Simulation summary

Task: estimate the rev-vdW-DF2 result for In2Al2SSe3 (Pm).
Answer: energy of formation -0.68 eV per atom

Q: What does r2SCAN+D3(BJ) give for Mg$_{8}$Ga (I4/mmm, No. 139)?
A: The energy of formation is -0.02 eV per atom.

Task: estimate the r²SCAN result for Ga$_{3}$PAs$_{2}$ (Cmc2$_{1}$, No. 36).
Answer: energy of formation -0.46 eV per atom

Q: What does PBEsol give for AgMn2AsTe4 (I-42m) (remark: not the ground state)?
A: The energy of formation is 0.14 eV per atom.

Q: What does rMS-RPBEl give for GaI$_{2}$ (C2, No. 5) (remark: doubtful: it includes the strain energy of another functional's geometry)?
A: The energy of formation is -0.43 eV per atom.

Task: estimate the HSE06 result for BaSr$_{2}$V$_{2}$O$_{8}$ (R3m, No. 160).
Answer: energy of formation -2.98 eV per atom

Q: What does PBEsol give for Mn$_{3}$FeSn$_{2}$F$_{12}$ (C2, No. 5)?
A: The energy of formation is -2.14 eV per atom.

Task: estimate the MACE-MPA-0 (machine-learned potential) result for NiCu$_{2}$Si (I-4m2, No. 119).
Answer: energy of formation -0.20 eV per atom

Task: estimate the MS2 result for SrZn$_{2}$Sb$_{2}$O$_{8}$ (P-3, No. 147).
Answer: energy of formation -1.68 eV per atom

Q: What does r2SCAN+rVV10 give for Rb$_{2}$NbI$_{6}$ (Fm-3m, No. 225) (remark: doubtful: it includes the strain energy of another functional's geometry)?
A: The energy of formation is -1.33 eV per atom.

Task: estimate the HSE06+D3(BJ) result for AsSb$_{2}$P$_{3}$ (Cm, No. 8) (remark: doubtful: it includes the strain energy of another functional's geometry).
Answer: energy of formation 0.14 eV per atom

Q: What does HSE06 give for WSnS$_{2}$Te$_{2}$ (Cm, No. 8) (remark: doubtful: it includes the strain energy of another functional's geometry)?
A: The energy of formation is -0.08 eV per atom.